Calculated properties

At the WC level, YSb (space group #123) shows an electronic density of states near the Fermi level (within about 0.2 eV) of 0.923 states/eV per atom and an average Fermi velocity of 3.507 10⁵ m/s.
According to PBEsol, InCd$_2$Sc$_3$ (space group #123) (+1.2% biaxial strain in the (100) plane) has an electronic density of states near the Fermi level (within about 0.2 eV) of 1.003 states/eV per atom, a strain energy E$_s$ of 0.966 meV/atom and a mean in-plane stress (negative in compression) of 0.667 GPa.
At the HSE06 level, Y4BiSb3 (space group Cmmm) shows an electronic density of states near the Fermi level (within about 0.2 eV) of 0.090 states/eV per atom.
According to BEEF-vdW, Ga$_2$Cu$_3$Ag$_3$ (space group #47) (on the lattice of Pd3Cu3Ga2) has an electronic density of states near the Fermi level (within about 0.2 eV) of 0.285 states/eV per atom.
According to MVS, SnMoSe4 (space group Cm) (at 8 GPa) has an electronic density of states near the Fermi level (within about 0.2 eV) of 0.319 states/eV per atom.
At the LDA level, TlAg$_4$Sc$_5$ (space group #123) (remark: doubtful: the average over energy may be far from the value at the Fermi level itself, and can even change the other way) shows an electronic density of states near the Fermi level (within about 0.2 eV) of 0.918 states/eV per atom.
According to r2SCAN, SnV (space group #198) (on the lattice of VGe) has an electronic density of states near the Fermi level (within about 0.2 eV) of 0.485 states/eV per atom, a Voigt–Reuss–Hill shear modulus of 79.19 GPa, a VRH-averaged elastic modulus E of 219.5 GPa, a single-crystal elastic constant C11 of 441.2 GPa, a single-crystal elastic constant C12 of 261.6 GPa and a single-crystal elastic constant C44 of 72.82 GPa.
According to PBEsol, NbW (space group #166) has an electronic density of states near the Fermi level (within about 0.2 eV) of 1.163 states/eV per atom, an average Fermi velocity of 4.940 10⁵ m/s and an energy difference ΔE with respect to the Cmme phase of 471.6 meV/atom.
At the r2SCAN level, Zr4GaCdC2 (space group P-6m2) shows an electronic density of states near the Fermi level (within about 0.2 eV) of 0.479 states/eV per atom.
According to r2SCAN, Ag$_5$Ta (space group #123) has an electronic density of states near the Fermi level (within about 0.2 eV) of 0.550 states/eV per atom.
According to LDA, Ru$_3$Mo$_2$Nb (space group #187) has an electronic density of states near the Fermi level (within about 0.2 eV) of 1.001 states/eV per atom.
According to OFR2, SnCuAu$_2$Te$_4$ (space group #121) has an electronic density of states near the Fermi level (within about 0.2 eV) of 0.427 states/eV per atom.